Calculated properties

formula  symmetry  case  lab value  method  remark  work function [eV]
(11-20)-oriented CrTiC2 surface  R-3m, no. 166  8.8 Å thick  -  DFT-LDA  doubtful  4.73
(10-10)-oriented hcp Ag surface  P63/mmc, no. 194  9.9 Å thick  Ag (phase not stated): work function = 4.64 eV (one particular crystal face)  DFT (PBEsol)  -  4.54